Simulation summary

| formula | symmetry | method | result |
|---|---|---|---|
| Hf2(CN2)N2 | P-3m1 | Boltzmann equation in r2SCAN | coherence fraction κ_C/(κ_P + κ_C) at 300 K from r2SCAN BTE calculations 5.78 %; max-to-min anisotropy ratio of the phonon thermal conductivity at 300 K from r²SCAN BTE calculations 1.18; κ_lat along the lowest-conductivity axis (T = 300 K, r²SCAN) 3.21 W/(m·K); mean relative phonon linewidth at 300 K (BTE, r2SCAN) 3.70 %; Tr(κ_L)/3 at 300 K from DFT (r2SCAN) and the Boltzmann transport equation 3.59 W/(m·K) |
| Cd2SiO4 | Pnma | Boltzmann equation in r2SCAN | coherence fraction κ_C/(κ_P + κ_C) at 300 K from r2SCAN BTE calculations 11.45 %; κ_ph anisotropy (most conductive over least conductive direction) at T = 300 K in r2SCAN 1.37; κ_lat along the lowest-conductivity axis (T = 300 K, r²SCAN) 1.74 W/(m·K); mean phonon Γ/ω (r2SCAN, 300 K) 3.5 %; Tr(κ_L)/3 at 300 K from DFT (r2SCAN) and the Boltzmann transport equation 1.98 W/(m·K) |
| Zn₄TeSe₂S | I4̄2m | Boltzmann equation in r2SCAN | coherence fraction κ_C/(κ_P + κ_C) at 300 K from r2SCAN BTE calculations 0.98 %; max-to-min anisotropy ratio of the phonon thermal conductivity at 300 K from r²SCAN BTE calculations 1.04; minimum principal component of κ_ph(300 K) from the BTE at the r²SCAN level 12.45 W/(m·K); mean relative phonon linewidth at 300 K (BTE, r2SCAN) 1.19 %; average κ_L (r2SCAN, 300 K) 12.6 W/(m·K) |
| NbSe₂Cl₂ | P1̄ | Boltzmann equation in r2SCAN+rVV10 | coherence fraction κ_C/(κ_P + κ_C) at 300 K from r2SCAN BTE calculations 1.92 %; max-to-min anisotropy ratio of the phonon thermal conductivity at 300 K from r²SCAN BTE calculations 7.30; minimum principal component of κ_ph(300 K) from the BTE at the r²SCAN level 1.06 W/(m·K); mean relative phonon linewidth at 300 K (BTE, r2SCAN) 1.42 %; Tr(κ_L)/3 at 300 K from DFT (r2SCAN) and the Boltzmann transport equation 4.61 W/(m·K) |
| cristobalite-type BPO₄ | I4̄ | Boltzmann equation in r2SCAN | coherence fraction κ_C/(κ_P + κ_C) at 300 K from r2SCAN BTE calculations 0.40 %; max-to-min anisotropy ratio of the phonon thermal conductivity at 300 K from r²SCAN BTE calculations 1.15; minimum principal component of κ_ph(300 K) from the BTE at the r²SCAN level 47.39 W/(m·K); mean relative phonon linewidth at 300 K (BTE, r2SCAN) 0.64 %; average κ_L (r2SCAN, 300 K) 52.2 W/(m·K) |
| BiInO3 | Pna21 | Boltzmann equation in r2SCAN | coherence fraction κ_C/(κ_P + κ_C) at 300 K from r2SCAN BTE calculations 14.84 %; max-to-min anisotropy ratio of the phonon thermal conductivity at 300 K from r²SCAN BTE calculations 1.19; minimum principal component of κ_ph(300 K) from the BTE at the r²SCAN level 2.82 W/(m·K); mean relative phonon linewidth at 300 K (BTE, r2SCAN) 4.06 %; Tr(κ_L)/3 at 300 K from DFT (r2SCAN) and the Boltzmann transport equation 3.05 W/(m·K) |
| defect chalcopyrite MnGa₂Se₄ | - | Boltzmann equation in r2SCAN+rVV10 | coherence fraction κ_C/(κ_P + κ_C) at 300 K from r2SCAN BTE calculations 1.00 %; mean relative phonon linewidth at 300 K (BTE, r2SCAN) 0.87 % |
| Mg₂SnGeP₄ | I4̄ | Boltzmann equation in r2SCAN | coherence fraction κ_C/(κ_P + κ_C) at 300 K from r2SCAN BTE calculations 0.57 %; max-to-min anisotropy ratio of the phonon thermal conductivity at 300 K from r²SCAN BTE calculations 1.09; minimum principal component of κ_ph(300 K) from the BTE at the r²SCAN level 17.74 W/(m·K); mean relative phonon linewidth at 300 K (BTE, r2SCAN) 0.72 %; average κ_L (r2SCAN, 300 K) 18.3 W/(m·K) |
| ilmenite-type NaNbO₃ | - | Boltzmann equation in r2SCAN | coherence fraction κ_C/(κ_P + κ_C) at 300 K from r2SCAN BTE calculations 7.00 %; max-to-min anisotropy ratio of the phonon thermal conductivity at 300 K from r²SCAN BTE calculations 2.10; minimum principal component of κ_ph(300 K) from the BTE at the r²SCAN level 2.91 W/(m·K); mean relative phonon linewidth at 300 K (BTE, r2SCAN) 2.60 %; average κ_L (r2SCAN, 300 K) 5.05 W/(m·K) |
| Sr₅CrN₅ | C2/m | Boltzmann equation in r2SCAN+rVV10 | coherence fraction κ_C/(κ_P + κ_C) at 300 K from r2SCAN BTE calculations 4.97 %; max-to-min anisotropy ratio of the phonon thermal conductivity at 300 K from r²SCAN BTE calculations 1.99; minimum principal component of κ_ph(300 K) from the BTE at the r²SCAN level 2.46 W/(m·K); mean relative phonon linewidth at 300 K (BTE, r2SCAN) 1.99 %; r²SCAN+rVV10 κ_l,avg at T = 300 K 4.04 W/(m·K) |
| Sr₅Ge₂N₆ | C2/c | Boltzmann equation in r2SCAN | coherence fraction κ_C/(κ_P + κ_C) at 300 K from r2SCAN BTE calculations 38.00 %; max-to-min anisotropy ratio of the phonon thermal conductivity at 300 K from r²SCAN BTE calculations 1.19; κ_lat along the lowest-conductivity axis (T = 300 K, r²SCAN) 1.06 W/(m·K); mean relative phonon linewidth at 300 K (BTE, r2SCAN) 3.90 %; Tr(κ_L)/3 at 300 K from DFT (r2SCAN) and the Boltzmann transport equation 1.14 W/(m·K) |
| Sn₄TeS₃ | Pm | Boltzmann equation in r2SCAN+rVV10 | coherence fraction κ_C/(κ_P + κ_C) at 300 K from r2SCAN BTE calculations 8.84 %; max-to-min anisotropy ratio of the phonon thermal conductivity at 300 K from r²SCAN BTE calculations 4.04; minimum principal component of κ_ph(300 K) from the BTE at the r²SCAN level 0.57 W/(m·K); mean relative phonon linewidth at 300 K (BTE, r2SCAN) 2.78 %; Tr(κ_L)/3 at 300 K from DFT (r2SCAN) and the Boltzmann transport equation 1.27 W/(m·K) |